Calculated properties

When HF adsorbed on AlN(0001) with NH$_2$ on 3/4 of the top Al atoms and NH$_3$ on the remaining 1/4 (molecularly adsorbed at 1.00 per nm²) is calculated with rev-vdW-DF2//r2SCAN+rVV10 (remark: not checked against measurements; the slab has an unscreened polarization field; at best metastable, as a reacted form is lower in r2SCAN+rVV10), the adsorbate binding energy E$_b$ (more negative = stronger binding) is -0.40 eV.
When Ta(NMe2)5 adsorbed on α-cristobalite SiO2(101) with 4.9 single silanols per nm² (coverage 0.61 per nm², intact) is calculated with r2SCAN+rVV10 (remark: this method missed its lab check; at best metastable, as a reacted form is lower in r2SCAN+rVV10), the adsorbate binding energy E$_b$ (more negative = stronger binding) is -0.93 eV.
When ClF3 adsorbed on Ge(100)-(2×1), with one H on each dimer atom (coverage 0.78 per nm², intact) is calculated with rev-vdW-DF2//r2SCAN+rVV10 (remark: not checked against measurements; at best metastable, as a reacted form is lower in r2SCAN+rVV10), the adsorbate binding energy E$_b$ (more negative = stronger binding) is -0.67 eV.
When HexSH adsorbed on Si(100)-(2×1), with one OH and one H on each dimer, and every OH on the same side of the row (molecularly adsorbed at 0.85 per nm²) is calculated with ωB97M-V//r2SCAN+rVV10 (remark: not checked against measurements), the adsorbate binding energy E$_b$ (more negative = stronger binding) is -0.76 eV.
When adsorbed CH$_3$NH$_2$ on silicon-terminated MoSi$_2$(10$\bar{1}$1) (hexagonal polymorph) is calculated with RPBE//rev-vdW-DF2 (remark: the same calculation in rev-vdW-DF2 missed its lab check), the adsorption energy ΔE$_{ads}$ (exothermic negative) is -0.64 eV and the formation energy referenced to gas-phase CH$_4$, NH$_3$ and H$_2$ is 0.52 eV.
We ran r2SCAN+rVV10 on MoOCl$_4$ on θ = 0.25 ML O (hcp hollows, 2×2) on Ru(0001) (molecularly adsorbed at 0.99 per nm²) (remark: not checked against measurements; at best metastable, as a reacted form is lower in r2SCAN+rVV10) and found that its adsorbate binding energy E$_b$ (more negative = stronger binding) is -3.52 eV.
We ran rev-vdW-DF2 on CH$_2$CO on MnP-type RhSi(011), Si-terminated, in the b < a < c axis setting (remark: this method missed its lab check) and found that its adsorption energy ΔE$_{ads}$ (exothermic negative) is -1.69 eV and its formation energy referenced to gas-phase CH$_4$, H$_2$O and H$_2$ is 2.17 eV.
We ran optB88-vdW//rev-vdW-DF2 on SiH$_4$ on Si-precovered Mo(110) (10.7 Si/nm²) (surface cell area 1.12 nm²) (remark: the same calculation in rev-vdW-DF2 missed its lab check on clean surfaces) and found that its adsorption energy ΔE$_{ads}$ (exothermic negative) is -0.30 eV.
We ran rev-vdW-DF2//r2SCAN+rVV10 on acetylacetone (enol) adsorbed on bare monoclinic HfO2(-111) (molecularly adsorbed at 0.76 per nm²) (remark: at best metastable, as a reacted form is lower in r2SCAN+rVV10) and found that its adsorbate binding energy E$_b$ (more negative = stronger binding) is -1.72 eV.
When PH2(tBu) adsorbed on hydroxylated α-Al2O3(0001), with 15.3 bridging OH per nm² (coverage 0.73 per nm², intact) is calculated with r2SCAN+rVV10 (remark: not checked against measurements), the adsorbate binding energy E$_b$ (more negative = stronger binding) is -0.53 eV.
We ran HSE06-D3//r2SCAN+rVV10 on Hf(NMe2)4 adsorbed on amorphous Si3N4 with 4.3 NH2 and 4.3 NH per nm² (molecularly adsorbed at 0.86 per nm²) (remark: not checked against measurements; one small patch, and a learned potential made the glass; the surface is metastable, as it has a lower form; a bond of the surface opens) and found that its adsorbate binding energy E$_b$ (more negative = stronger binding) is -1.73 eV.
When adsorbed O atom on the bare (10$\bar{1}$0) surface of GaN (adsorbate surface density 1.01 × 10¹⁸ m⁻²) is calculated with r2SCAN+rVV10 (remark: not checked against measurements), the adsorbate binding energy E$_b$ (more negative = stronger binding) is -3.28 eV and the adsorption energy relative to ½ O$_2$ is -0.45 eV.
When AlH$_2$Br on the (110) surface of tungsten is calculated with rev-vdW-DF2 (remark: this method missed its lab check; some starts fell apart, so it may be short-lived), the adsorption energy ΔE$_{ads}$ (exothermic negative) is -3.41 eV and the E$_{form}$ (ref. Al(s), HBr(g), H$_2$(g)) is -3.58 eV.
When InEt3 adsorbed on bare β-Ga2O3(010) (molecularly adsorbed at 0.73 per nm²) is calculated with RPBE-D3//r2SCAN+rVV10 (remark: not checked against measurements; partly dissociated, with a bond stretched by over 18%; the surface is metastable, as it has a lower form; at best metastable, as a reacted form is lower in r2SCAN+rVV10; a bond of the surface opens), the adsorbate binding energy E$_b$ (more negative = stronger binding) is -2.16 eV.
We ran rev-vdW-DF2//r2SCAN+rVV10 on the F$_2$/anatase TiO$_2$(101) adsorption system with a bare substrate (molecularly adsorbed at 0.86 per nm²) (remark: not checked against measurements; at best metastable, as a reacted form is lower in r2SCAN+rVV10) and found that its adsorbate binding energy E$_b$ (more negative = stronger binding) is -0.26 eV.
We ran RPBE-D3//r2SCAN+rVV10 on SiH$_4$ on a free-standing graphene monolayer (molecularly adsorbed at 0.77 per nm²) (remark: not checked against measurements) and found that its adsorbate binding energy E$_b$ (more negative = stronger binding) is -0.20 eV.
We ran RPBE//rev-vdW-DF2 on H$_2$O adsorbed on the Si-terminated NbSi$_2$(10$\bar{1}$2) surface (remark: the same calculation in rev-vdW-DF2 missed its lab check) and found that its adsorption energy ΔE$_{ads}$ (exothermic negative) is -0.10 eV.
We ran optB88-vdW//rev-vdW-DF2 on Si2H6 adsorbed on Si-terminated ZrSi2(021) (axes c < a < b) (remark: the same calculation in rev-vdW-DF2 missed its lab check; a pose with a barely broken bond is lower; some starts fell apart, so it may be short-lived) and found that its adsorption energy ΔE$_{ads}$ (exothermic negative) is -0.52 eV and its formation energy (reference species: SiH$_4$(g), H$_2$(g)) is -0.39 eV.
We ran rev-vdW-DF2 on SiCl$_2$ on the (111) surface of rhodium (remark: this method missed its lab check) and found that its adsorption energy ΔE$_{ads}$ (exothermic negative) is -3.41 eV and its formation energy referenced to gas-phase HCl, SiH$_4$ and H$_2$ is -3.61 eV.
We ran RPBE//rev-vdW-DF2 on atomic Cl adsorbed on Al-terminated θ-CuAl2(001) precovered with 4.1 CH3 per nm² (1.46 nm² cell) (remark: the same calculation in rev-vdW-DF2 missed its lab check on clean surfaces; the surface itself rearranges) and found that its adsorption energy ΔE$_{ads}$ (exothermic negative) is -3.55 eV and its ΔΔE_ads vs. clean surface (positive = weaker binding) is 0.03 eV.
We ran rev-vdW-DF2 on SiCl$_2$ adsorbed on the Co/Si-terminated CoSi(100) surface (remark: this method missed its lab check) and found that its adsorption energy ΔE$_{ads}$ (exothermic negative) is -2.42 eV and its formation energy referenced to gas-phase HCl, SiH$_4$ and H$_2$ is -2.62 eV.
We ran rev-vdW-DF2//r2SCAN+rVV10 on HF/hydroxylated m-ZrO$_2$($\bar{1}$11), bridging OH density 4.5 nm⁻² (molecularly adsorbed at 0.75 per nm²) (remark: not checked against measurements; at best metastable, as a reacted form is lower in r2SCAN+rVV10) and found that its adsorbate binding energy E$_b$ (more negative = stronger binding) is -0.84 eV.
We ran vdW-DF2 on BMe3 adsorbed on Ir(111), with a quarter layer of O in fcc hollows (2×2) (molecularly adsorbed at 0.98 per nm²) (remark: not checked against measurements) and found that its adsorbate binding energy E$_b$ (more negative = stronger binding) is -0.46 eV.
We ran r2SCAN+rVV10//rev-vdW-DF2 on Si-terminated PtSi(011) slab (axes b < a < c) carrying adsorbed SiCl$_2$F$_2$ (remark: the same calculation in rev-vdW-DF2 missed its lab check) and found that its adsorption energy ΔE$_{ads}$ (exothermic negative) is -0.38 eV and its E$_f$ (vs. HF(g), SiH$_4$(g), HCl(g), H$_2$(g)) is -4.80 eV.